{"formula": "gaseous InEt2Cl", "case": "name: chlorodiethylindium", "xc": "r²SCAN-D4//ωB97X-D3(BJ)", "remark": "not checked against measurements", "ionization energy without geometry relaxation [eV]": 8.63, "adiabatic ionization energy [eV]": 8.02, "electron affinity E(optimized neutral) − E(optimized anion) [eV]": 0.95, "vertical photodetachment energy of the anion [eV]": 1.76}
{"formula": "[AuBr(H2O)3]²⁺(aq)", "case": "square planar, singlet", "xc": "B3LYP-D4/C-PCM with 12 explicit outer waters", "average gold–bromine bond length [Å]": 2.427, "Au–water bond distance (avg.) [Å]": 2.022, "no. of H-bonds donated to outer H₂O": 6, "no. of H-bonds accepted from outer H₂O": 0.00}
{"formula": "amorphous Al2O3 with 7.2 OH per nm²", "case": "reaction [C5H7O2]* + Mo(cht)(CO)3 → [C5H7O2]Mo(cht)(CO)2* + CO (Mo(cht)(CO)3 = tricarbonyl(cycloheptatriene)molybdenum) at a full inhibitor layer of acetylacetone (enol) (bound by Hacac + OH* → C5H7O2* + H2O; 3.6 per nm²), 1.11 nm² cell, gas at 10 Pa", "xc": "transition-state theory on optB88-vdW//r²SCAN+rVV10", "remark": "not checked against measurements; an unconfirmed saddle; one patch of a glass that a learned potential made; the separated products may be too high; the slab has a lower form; with estimated vibrations", "lg(r_net / s⁻¹) per site, competing pathways excluded, T = 150 °C": -13.3, "lg(r_net / s⁻¹) per site, competing pathways excluded, T = 250 °C": -10.7, "lg(r_net / s⁻¹) per site, competing pathways excluded, T = 350 °C": -9.0}
{"formula": "product adduct in the gas-phase ligand-exchange reaction of Ga(CH3)3 with TiCl4 to give Ga(CH3)2Cl and Ti(CH3)Cl3", "case": "singlet", "xc": "ωB97M-V//ωB97X-D3(BJ)", "remark": "not checked against measurements", "enthalpy at 298 K with respect to the infinitely separated reactants [kJ/mol]": -56.1}
{"formula": "the reaction MoOCl2* → MoOCl* + Cl* on Si-terminated tetragonal MoSi2(112)", "xc": "harmonic transition-state theory on r²SCAN+rVV10//rev-vdW-DF2", "remark": "the same calculation in rev-vdW-DF2 missed its lab check on barriers", "log10(kf/s⁻¹) at 200 °C": 11.3, "log10(kf/s⁻¹) at 300 °C": 11.5, "log10(kf/s⁻¹) at 400 °C": 11.7, "common logarithm of the rate constant of the back reaction in s⁻¹ per site, at 300 °C and unit coverages": 4.6}
{"formula": "interstitial N2 in a-InGaZnO with In:Ga:Zn = 2:3:1", "case": "at a site beside a void where it rests at charge 0 as an N2 molecule, with N bonded to no metal, and N bonded to no metal, Fermi level at the conduction band minimum, against N2 gas", "xc": "DD-PBE0", "remark": "a learned potential made the glass; not checked against measurements; without dispersion; one site in one model", "energy required to form the defect in charge state 0 [eV]": 1.46}
{"formula": "I/RuSi(110) with mixed Ru/Si termination (CsCl-type)", "case": "0.97 nm² cell", "xc": "rev-vdW-DF2", "remark": "not checked against measurements", "ΔEf per adsorbate at 7.2 nm^-2 vs. I2(g), mean [eV]": -1.18, "ΔEf per adsorbate at 8.2 nm^-2 vs. I2(g), mean [eV]": -1.01}
{"formula": "nitrided 4H-SiC(11-20)/SiO2 stack", "case": "Si atom (bonded to 1 O at 1.63 Å, 2 C at 1.78 to 1.91 Å and 1 N at 1.79 Å; 1.8 Å from the defect's centre; 0.8 Å into the 4H-SiC from the interface) at a C dangling bond (backed by three Si) (charge -1; 0.7 Å into the 4H-SiC from the interface) in a stack", "xc": "PBEsol ΔSCF on HSE06 geometries", "remark": "atoms' shifts narrowly missed their lab check; one small model of the interface; the frozen core made Si's shifts 12% too large in test molecules", "Si 2p XPS chemical shift from the mean binding energy in the defect-free 4H-SiC interior [eV]": -0.19, "Si 2p binding energy shift due to initial-state effects, relative to the line averaged over the 4H-SiC interior before the defect is introduced [eV]": -0.58, "screening contribution to the Si 2p binding-energy shift, referenced to the average peak position inside the 4H-SiC without the defect [eV]": 0.39}
{"formula": "solid Al2(C12H18N2O2)(Me)4 (C12H18N2O2 has SMILES CC([O-])=CC(C)=NCCN=C(C)C=C(C)[O-])", "case": "molecular crystal, space group P-1, 1 formula unit per primitive cell", "xc": "r²SCAN+rVV10//rev-vdW-DF2", "remark": "the same calculation in rev-vdW-DF2 missed its lab check on differences between like compounds", "ΔE_sub (static, no vibrations) [kJ/mol]": 169.0, "ΔH_sub(298 K) [kJ/mol]": 163.9}
{"formula": "clean (0001) surface of β-Si3N4", "case": "Hf atom (in Cl3Hf; bonded to 3 Cl, and to 3 N of the surface) of the adsorbed product of the step HfCl4 → HfCl3* + Cl*, coverage 0.67 per nm²", "xc": "r²SCAN+rVV10", "remark": "the surface is metastable, as it has a lower form; the product may have lower forms", "min. Hf-Cl bond distance [Å]": 2.63, "maximum bond distance r_max(Hf–Cl) [Å]": 2.67, "shortest Hf–N bond length to the surface [Å]": 2.07, "maximum Hf–N bond distance to the substrate [Å]": 2.12, "height z (z = 0 at the top heavy atom of the adsorbate-free surface) [Å]": 0.5}
{"formula": "OH-terminated amorphous HfO2 (6.7 OH nm⁻²)", "case": "reaction [C4H4N]* + HfCl4 → Cl* + [C4H4N]HfCl3 at a full inhibitor layer of pyrrole (bound by pyrrole + OH* → C4H4N* + H2O; 3.3 per nm²), less one molecule per cell,, 1.19 nm² cell", "xc": "ωB97M-V//r²SCAN+rVV10", "remark": "not checked against measurements; from a constrained structure, not a true saddle; one patch of a glass that a learned potential made; the products lie above the transition state", "energy of the transition state with respect to the separated reactants [eV]": -1.13}
{"formula": "rutile TiO2 with 1 Ti replaced by La and 1 interstitial lithium in a supercell of 8 formula units", "case": "lowest arrangement found, stress-free, space group P1, the ideal rutile cell's axes a ≤ b", "xc": "r²SCAN+rVV10", "remark": "not checked against measurements; the rutile cell is partly reconstructed; the cell is polar, so this may be a frozen ferroelectric's response; undoped rutile TiO2 comes out much too soft; includes local shifts around the defects", "ionic polarisation using formal charges [μC cm⁻²]": 22.5}
{"formula": "LiCu2Ge", "sg": "Fm-3m", "case": "averaged over orientations, single crystal with fully diffuse surfaces", "xc": "RPBE + a Boltzmann size-effect model", "remark": "not checked against measurements; its bulk resistivity comes from a calculation that missed its lab check", "resistivity of a 5 nm wide square wire at 295 K [μΩ·cm]": 27.5, "resistivity of a 10 nm wide square wire at 295 K [μΩ·cm]": 17.9, "resistivity of a 20 nm wide square wire at 295 K [μΩ·cm]": 13.0, "resistivity of a 50 nm wide square wire at 295 K [μΩ·cm]": 10.1}
{"formula": "HfPtSi", "sg": "Pnma", "case": "r2SCAN structure, axes b < a < c", "xc": "LAK", "remark": "its Fermi surface is small, so slight doping could change this greatly", "a-axis ρ₀λ figure of merit in the constant-mean-free-path approximation [×10⁻¹⁶ Ω m²]": 199, "ρ₀λ product along b (constant mean free path approximation) [×10⁻¹⁶ Ω m²]": 112, "ρ₀λ product along c (constant mean free path approximation) [×10⁻¹⁶ Ω m²]": 213, "product of bulk resistivity and electron mean free path ρ0λ (constant λ, conductivity averaged over directions) [×10⁻¹⁶ Ω m²]": 161}
{"formula": "AuPb3", "sg": "I-42m", "case": "r2SCAN structure", "xc": "DFT-HSE06", "a-axis ρ₀λ figure of merit in the constant-mean-free-path approximation [×10⁻¹⁶ Ω m²]": 25.1, "ρ₀λ product along c (constant mean free path approximation) [×10⁻¹⁶ Ω m²]": 14.7, "product of bulk resistivity and electron mean free path ρ0λ (constant λ, conductivity averaged over directions) [×10⁻¹⁶ Ω m²]": 20.3}
{"formula": "a-In–Ga–Zn–O with cation ratio In:Ga:Zn = 10:1:1", "case": "O atom (bonded to 3 In and 1 Zn at 2.07 to 2.30 Å), defect-free, quenched sample 3", "xc": "HSE06 on r²SCAN geometries", "remark": "such values missed their lab check; a learned potential made the glass", "C_Q (e²qQ/h) of ¹⁷O [MHz]": 4.15}
{"formula": "aqueous half-reaction [Cu(C2H4NO2)(H2O)4]⁺ + e⁻ ⇌ [Cu(C2H4NO2)(H2O)] + 3 H2O", "case": "ligand, in any protonation state: glycinate", "xc": "PBE0-D3(BJ)/SMD//B3LYP-D4 with 12 explicit outer waters", "remark": "the method's mean absolute error on like measurements is 0.19 V", "E° vs SHE [V]": 0.11}
{"formula": "the gas-phase dissociative electron attachment e⁻ + BCl2(NH2) → BCl2 + NH2⁻", "xc": "r²SCAN-D4//ωB97X-D3(BJ)", "remark": "not checked against measurements", "reaction threshold energy from thermochemistry at 0 K [eV]": 4.92}
{"formula": "CaTiO3 in its perovskite form", "case": "(001) film at 0% biaxial strain, space group Pnma, pseudocubic axes a ≤ b", "xc": "PBEsol on r²SCAN+rVV10 geometries", "remark": "this method missed its lab check", "electronic contribution to the permittivity along a": 6.29, "bb component of the electronic dielectric tensor": 6.29, "optical dielectric constant along the c axis": 6.28}
{"formula": "elementary step CH2CHCH* → CHCHCH* + H* on the Si-terminated (011) surface of MnP-type RhSi (axes b < a < c)", "xc": "harmonic transition-state theory on rev-vdW-DF2", "remark": "this method missed its lab check on barriers", "log10(kf/s⁻¹) at 200 °C": 7.1, "log10(kf/s⁻¹) at 300 °C": 8.1, "log10(kf/s⁻¹) at 400 °C": 8.9, "common logarithm of the rate constant of the back reaction in s⁻¹ per site, at 300 °C and unit coverages": 9.2}
{"formula": "a single Mo adatom at a close-packed step, with Al in every second site of its edge, of Mo(110)", "xc": "r²SCAN+rVV10", "remark": "this method missed its lab check on metal adatoms; the adatom is metastable, as it's lower once it enters or rearranges the surface; the slab's magnetism may be an artefact; the added element's arrangement is assumed", "adsorption energy at the step foot, relative to the free atom (negative = bound) [eV]": -5.408}
{"formula": "bare amorphous InGaZnO4", "case": "C atom (bonded to H and 2 C, and to Zn of the surface) of intact adsorbed MgCp2, coverage 0.86 per nm²", "xc": "r²SCAN+rVV10", "remark": "one small patch, and a learned potential made the glass; partly dissociated, with a bond stretched by over 18%; at best metastable, as a reacted form is lower", "d(C–H) [Å]": 1.09, "lower end of the C–C bond-length range [Å]": 1.43, "longest C–C bond length [Å]": 1.44, "adsorbate–substrate bond distance d(C–Zn) [Å]": 2.15, "height z (z = 0 at the top heavy atom of the adsorbate-free surface) [Å]": 0.5}
{"formula": "Cu(100), with half a layer of Cl in fourfold hollows (c(2×2))", "case": "surface Cu atom (bonded to 2 Cl and 8 Cu; 1.7 Å below the surface's top heavy atom; one of 16 alike)", "xc": "PBEsol ΔSCF on r²SCAN+rVV10 geometries", "Cu 2p3/2 binding energy (referenced to the Fermi level, calibrated to one measured line) [eV]": 932.46, "Cu 2p3/2 CLS relative to the substrate component [eV]": -0.35}
{"formula": "H + Zn system (two neutral atoms in free space)", "case": "lowest electronic state found, spin-unrestricted", "xc": "scalar-relativistic r²SCAN", "Nα − Nβ at R = 0.25 Å": 1, "Nα − Nβ at R = 0.3 Å": 1, "Nα − Nβ at R = 0.35 Å": 1, "Nα − Nβ at R = 0.4 Å": 1, "Nα − Nβ at R = 0.45 Å": 1, "Nα − Nβ at R = 0.5 Å": 1}